Calculated properties

[r2SCAN+U] Mg3NiO4 (space group No. 65): electrons per atom (filled shells, Ni 3d) = 8.2, band centre from the valence band top (filled shells, Ni 3d) = -2.61 eV, electrons per atom (filled shells, O 2p) = 5.5, band centre from the valence band top (filled shells, O 2p) = -2.60 eV
[r2SCAN meta-GGA] AgGeTaO5 (space group No. 15): mean Bader basin volume (Ag) = 18.9 Å³, mean Bader basin volume (Ge) = 7.8 Å³, mean Bader basin volume (Ta) = 8.9 Å³, mean Bader basin volume (O) = 13.9 Å³
[r2SCAN meta-GGA] Ba3CoRu2O9 (space group No. 63): mean spins with what they induce (Co) = 3 μB, mean spins with what they induce (Ru) = 2.71 μB
[r2SCAN+rVV10 shifted to the HSE06 gap] K2CaEuSb2 (space group No. 115): refractive index at long wavelengths = 2.31, electronic permittivity = 5.35, refractive index at 589 nm = 2.58, birefringence at long wavelengths = 0.068, birefringence at 589 nm = 0.153, onset of direct absorption at 1 per μm = 1.86 eV
[r2SCAN meta-GGA] Mg12In3Ga (space group P4/mmm): width of hyperbolic range = 0.00 eV, mean interband ε2 from 800 to 2500 nm = 43
[r2SCAN+rVV10] CuPaSn2S5 (space group Cmc21): electrons per atom (filled shells, Cu 3d) = 9.6, band centre from the valence band top (filled shells, Cu 3d) = -2.32 eV, electrons per atom (filled shells, Pa 6d) = 2.8, electrons per atom (filled shells, Pa 5f) = 1.7, band centre from the valence band top (filled shells, Pa 5f) = -2.24 eV, electrons per atom (filled shells, Sn 5s) = 1.8
[r2SCAN meta-GGA] Ag2In (space group No. 139): reflectance (450 nm) = 68 %, reflectance (550 nm) = 68 %, reflectance (633 nm) = 70 %, reflectance (650 nm) = 71 %
[r2SCAN meta-GGA] Y5IrIn4 (space group No. 123): calculated band gap = 0.00 eV
[r2SCAN meta-GGA] Sr2RhZrO6 (space group No. 2): plasma frequency = 1.85 eV, rms Fermi velocity = 2.13 ×10⁵ m/s, resistivity times mean free path = 32.1 ×10⁻¹⁶ Ω m², lowest plasma frequency = 1.81 eV, highest plasma frequency = 1.89 eV, resistivity times mean free path along best axis = 31.1 ×10⁻¹⁶ Ω m²
[r2SCAN+rVV10] RaSbO2At (space group Cmcm): volume = 26.6 Å³/atom
[r2SCAN+U] Y2CrO5 (space group Pnma): mean electron effective mass = 11.00 m_e
[r2SCAN meta-GGA] AsPO5 (space group C2/c): bulk over shear modulus = 1.69, longitudinal sound speed = 7.63 km/s, transverse sound speed = 4.39 km/s, mean sound speed = 4.87 km/s, Debye temperature = 660 K, minimum lattice thermal conductivity = 1.9 W/(m K)